Simulation summary

Calculations on tetragonal K2PdBr2Cl4 [I4/mmm] with DFT (r2SCAN) yield a r²SCAN bandgap excluding SOC of 0.80 eV.
With DFT (r2SCAN), we obtain for triclinic C7H15BF3N3O3S [P-1] a r²SCAN bandgap excluding SOC of 5.20 eV.
With DFT (r2SCAN), we obtain for C17H13BrN4O2 [P-1] a r²SCAN bandgap excluding SOC of 2.70 eV.
Calculations on tetragonal Ag4SeS [P4mm] with DFT (r2SCAN) yield a r²SCAN bandgap excluding SOC of 0.79 eV.
Calculations on monoclinic NaGeS2 [P2/m] with DFT (r2SCAN) yield a r²SCAN bandgap excluding SOC of 1.38 eV.
With DFT (r2SCAN), we obtain for monoclinic CsAlSnF6 (cesium aluminum tin fluoride) [Cm] a r²SCAN bandgap excluding SOC of 4.96 eV.
With DFT (r2SCAN), we obtain for orthorhombic Y3AlSe6 (yttrium aluminum selenide) [Cmc21] a r²SCAN bandgap excluding SOC of 2.16 eV.
Calculations on hexagonal Sr5(PO4)3Br [P63/m] with DFT (r2SCAN) yield a r²SCAN bandgap excluding SOC of 5.81 eV.
With DFT (r2SCAN), we obtain for rhombohedral MgSc2SnO6 (magnesium scandium tin oxide) [R3] a r²SCAN bandgap excluding SOC of 4.55 eV.
With DFT (r2SCAN), we obtain for trigonal LiCdGaF6 (lithium cadmium gallium fluoride) [P-31c] a r²SCAN bandgap excluding SOC of 5.42 eV.
Calculations on monoclinic K2TlGaI4 (potassium thallium gallium iodide) [P2/m] with DFT (r2SCAN) yield a r²SCAN bandgap excluding SOC of 3.21 eV.
Calculations on rhombohedral Pb4GeTeS4 [R3m] with DFT (r2SCAN) yield a r²SCAN bandgap excluding SOC of 0.71 eV.
With DFT (r2SCAN), we obtain for monoclinic C2H5IN6PbS [P21/c] a r²SCAN bandgap excluding SOC of 3.33 eV.
Calculations on Cu2C4N2H3SCl [P-1] with DFT (r2SCAN) yield a r²SCAN bandgap excluding SOC of 1.26 eV.
With DFT (r2SCAN), we obtain for C16H10N2O3 [P-1] a r²SCAN bandgap excluding SOC of 3.26 eV.
Calculations on triclinic C12H13NO8 [P-1] with DFT (r2SCAN) yield a r²SCAN bandgap excluding SOC of 3.32 eV.
With DFT (r2SCAN), we obtain for CdSbS2Br [C2/m] a r²SCAN bandgap excluding SOC of 1.86 eV.
With DFT (r2SCAN), we obtain for orthorhombic LiSc2NbN4 (lithium scandium niobium nitride) [Fmm2] a r²SCAN bandgap excluding SOC of 1.00 eV.
Calculations on Ba3CaTiWO9 [P63mc] with DFT (r2SCAN) yield a r²SCAN bandgap excluding SOC of 3.40 eV.
With DFT (r2SCAN), we obtain for Li2CaTa2O7 [Pnma] a r²SCAN bandgap excluding SOC of 3.51 eV.
Calculations on orthorhombic RbCuHfSe2S [Cmcm] with DFT (r2SCAN) yield a r²SCAN bandgap excluding SOC of 0.77 eV.
With DFT (r2SCAN), we obtain for triclinic C14H12F2N6O2S [P-1] a r²SCAN bandgap excluding SOC of 2.96 eV.
Calculations on Ag2HgSiTe4 [I-42m] with DFT (r2SCAN) yield a r²SCAN bandgap excluding SOC of 0.25 eV.
Experimentally, Sb2O5 (phase not stated) has a band gap of 3.0 eV (anodic passive film on the metal). Calculations on orthorhombic Sb2O5 [Cmmm] with DFT (r2SCAN) yield a r²SCAN bandgap excluding SOC of 0.26 eV.